CdGe₆Te₇ (R3), temperature: 300 | Boltzmann equation in r2SCAN+rVV10 | BTE-calculated mean phonon thermal conductivity κ_ph at 300 K using the r²SCAN functional 0.92 W/m·K | r2SCAN BTE phonon thermal conductivity κ_ph in the direction of poorest heat conduction at 300 K 0.67 W/m·K | highest-to-lowest directional ratio of lattice thermal conductivity κ_l at 300 K obtained by solving the BTE with r2SCAN force constants 1.54 | mean relative phonon linewidth at 300 K (BTE, r2SCAN) 2.90 %
Ba₂SrRuH₆O (P4/mbm) | r2SCANh | magnetic moment 0.00 μB/atom
BeTe (F4̄3m) | r2SCAN meta-GGA | shear modulus G 43 GPa | Young's modulus E 103 GPa
Sb₂S₅ (P2₁) | r2SCAN+rVV10 | magnetic moment 0.00 μB/atom
RbCuSe (P6̄m2), (213̄0)-oriented surface | r2SCAN+rVV10 | surface energy 0.48 J m⁻²
TaNi₂TeSe (Pnma) | r2SCAN meta-GGA | lowest principal value of ρ_e-ph at 300 K from the r2SCAN functional 44.16 μΩ cm
AlBN₂ (P2) | r2SCAN meta-GGA | r2SCAN electronic dielectric constant 4.26
BaSrCu₂As₂ (P3̄m1) | r2SCAN meta-GGA | formation energy per atom -0.92 eV/atom
β-MnS (F4̄3m), (1 1 0)-oriented surface | r2SCAN+rVV10 | surface energy 0.78 J m⁻²
SrAu₂Al (Pnma) | r2SCAN meta-GGA | shear modulus G 24 GPa | Young's modulus E 65 GPa
Sm2SbSi6N11 (P4bm), (110) surface | r2SCAN meta-GGA | surface energy 1.62 J m⁻²
RuP₄ (P4₁2₁2), start: r²SCAN, carriers: holes | G₀W₀@r2SCAN, with spin-orbit coupling where it matters, at 300 K | G0W0 hole density-of-states effective mass 2.07 m_e
Ca₂Co₁₁O₂₂ (P1) | r2SCAN+U | shear modulus G 45 GPa | Young's modulus E 107 GPa
ZnAl₂SnAs₄ (I4̄2m), carriers: electrons | PBEsol, with the gap widened to HSE06's | ε_∞ (scissor-corrected to the HSE06 gap) 10.1 | ε_static (E_g widened to the HSE06 value) 12.1
AsP₃ (R3) | HSE06 hybrid DFT | computed electronic band gap 1.70 eV
Ba2NbVO6 (I4/mmm) | r2SCAN+U | formation energy per atom -3.16 eV/atom
NdScTe₆ (Pm) | r2SCAN+rVV10 | middle principal plasma frequency normalised by the highest 0.44 | solar absorptance α_s (flat surface) 60 % | visible light transmittance of a film 10 nm thick 44 % | −ε_1/ε_2 at 1064 nm 0.00 | spectral reflectance at 1064 nm 46 % | reflectance difference between polarizations at 1064 nm 31 points
AgBiHfTiO₆ (R3) | r2SCAN meta-GGA | shear modulus G 58 GPa | Young's modulus E 150 GPa
Ge7SiO16 (Cmmm) | HSE06 hybrid DFT | computed electronic band gap E_g with SOC included 4.14 eV | calculated density 6.04 g/cm^3 | energy relative to competing phases 35 meV/atom
ScAuSi (F4̄3m), gap: G0W0, wavelength: 365, period: 100, width: 30, height: 150 | r2SCAN with the gap of G₀W₀@r2SCAN, with independent particles | real part of the film's complex refractive index at 365 nm 3.07 | film k at 365 nm 2.98
SnMoO₄ (P2₁/c) | r2SCAN, from the optical spectrum | plasma frequency of the conduction electrons 1.46 eV
V2MoO8 (Cmm2) | DD-r2SCANH with spin-orbit coupling | excess of the smallest direct bandgap over the fundamental bandgap at the DD-r2SCANH level 0.49 eV
GaV(BO3)2 (R-3), temperature: 300 | r2SCAN meta-GGA (remark: without scattering by spins) | largest eigenvalue of κ_lat (r2SCAN, phonon BTE, T = 300 K) 18.79 W/m·K | isotope-pure κ_ph at T = 300 K, averaged over directions (BTE, r2SCAN) 18.63 W/m·K | r2SCAN phonon thermal conductivity in the a direction at 300 K from Boltzmann transport theory 18.79 W/m·K | lattice thermal cond. κ_latt ∥ b (T = 300 K, r2SCAN, Boltzmann eq.) 18.79 W/m·K | lattice contribution to the c-axis thermal conductivity at 300 K from Boltzmann transport theory at the r2SCAN level 17.36 W/m·K
FeCoSi2 (R3) | r2SCAN meta-GGA | volume per atom 10.7 Å^3/atom